First-principles data

Task: estimate the GFN1-xTB (tight binding) result for CuAu-ordered Ga0.5Al0.5As (-1.5% biaxial strain in the (100) plane).
Answer: volume 22.4 Å³/atom

Q: What does r2SCAN+rVV10 give for CaZr2Ru2 [I4/mmm]?
A: The density of states within about 0.2 eV of the Fermi level is 0.583 states/eV per atom.

Q: What does r2SCAN give for ScGa4AlN6 [P3m1]?
A: The density is 5.141 g/cm³, the mean distance to the nearest neighbour is 1.946 Å, the lattice constant a is 3.203 Å, the lattice constant c is 15.81 Å and the mean distance from the N site to its 4 nearest neighbours is 1.967 Å.

Task: estimate the PBEsol result for chalcopyrite silver aluminium selenide.
Answer: lowest optical phonon at the zone centre (negative if imaginary) 24.99 cm⁻¹ and lattice thermal conductivity along the c axis at 300 K 0.892 W/(m K)

Task: estimate the PBEsol result for ordered Pb2CdSe2.5Te0.5 [P-3m1] (-0.75% biaxial strain in the (0001) plane).
Answer: energy relative to the unstrained cell 0.768 meV/atom and mean in-plane stress, positive in tension -0.611 GPa

Q: What does r2SCAN+D3(BJ) give for scheelite-type YVO4 [I41/a]?
A: The formation energy is -3.30 eV/atom.

Q: What does PET-OMat-S (machine-learned potential) give for Mo3Ag [P2/m]?
A: The shear modulus (Hill average) is 55.10 GPa, the Young's modulus (Hill average) is 150.0 GPa, the Poisson's ratio (Hill average) is 0.362, the longitudinal speed of sound in a polycrystal is 5.006 km/s, the transverse speed of sound in a polycrystal is 2.331 km/s and the elastic Debye temperature is 308.9 K.

Task: estimate the PBEsol result for NiAlP [F-43m].
Answer: calculated band gap 0.00 eV

Task: estimate the PBEsol result for Ag2HgGeSe2Te2 [Fmm2].
Answer: volume 28.5 Å³/atom

Task: estimate the LDA+SOC result for TaCu2 [I4/mmm].
Answer: density of states within about 0.2 eV of the Fermi level 0.806 states/eV per atom and mean Fermi velocity 5.295 10⁵ m/s

Q: What does PBE0-1/3 give for Mg2SnPbS2Se2 [Cm] (+1% uniaxial strain along [001])?
A: The calculated band gap is 2.52 eV.

Q: What does TM give for TaWMoSi6 [Fmm2]?
A: The volume is 13.6 Å³/atom.